DFT results

a Ge dangling bond (backed by three Ge) with added NH2 near the interface of GeO2 on Ge(001) (0.8 Å into the Ge from interface 1) was studied in HISS (remark: one site in one model; the site was built around H, so may be tight; a lower structure may be missing; not checked against measurements), where its BE relative to a free NH2 radical (positive = bound), charge state 0 initial and final equals 2.77 eV, its binding energy of NH2 (positive for bound) referenced to the free NH2 radical, E_F at the valence-band maximum of Ge equals 2.77 eV, its binding energy (positive if bound) relative to a free NH2 radical, Fermi level at mid-gap of Ge equals 2.62 eV and its E_b relative to an isolated NH2 radical (positive if bound), E_F at the conduction-band minimum of Ge equals 2.15 eV. A Si dangling bond (backed by three Si, a centre of the Pb family) with added NH2 near the interface of Si4O5N2/Si(001) interface (distance from interface 1 into the Si: 0.9 Å) was studied in DFT (r2SCAN) (remark: one site in one model; the site was built around H, so may be tight; a lower structure may be missing; not checked against measurements), where its BE relative to a free NH2 radical (positive = bound), charge state 0 initial and final equals 2.44 eV, its binding energy of NH2 (positive for bound) referenced to the free NH2 radical, E_F at the valence-band maximum of Si equals 2.44 eV, its binding energy (positive if bound) relative to a free NH2 radical, Fermi level at mid-gap of Si equals 2.44 eV and its E_b relative to an isolated NH2 radical (positive if bound), E_F at the conduction-band minimum of Si equals 2.44 eV. the Ge_2O≡Ge• dangling bond with added NH2, near the Al2O3/Ge(001) interface (0.8 Å deep in Ge, interface 1, top Al2O3/Ge(001) interface) was studied in DFT (r2SCAN) (remark: one site in one model; the site was built around H, so may be tight; a lower structure may be missing; the passivant also bonds to other atoms; not checked against measurements), where its BE relative to a free NH2 radical (positive = bound), charge state 0 initial and final equals 3.49 eV, its binding energy of NH2 (positive for bound) referenced to the free NH2 radical, E_F at the valence-band maximum of Ge equals 3.39 eV, its binding energy (positive if bound) relative to a free NH2 radical, Fermi level at mid-gap of Ge equals 3.26 eV and its E_b relative to an isolated NH2 radical (positive if bound), E_F at the conduction-band minimum of Ge equals 3.13 eV.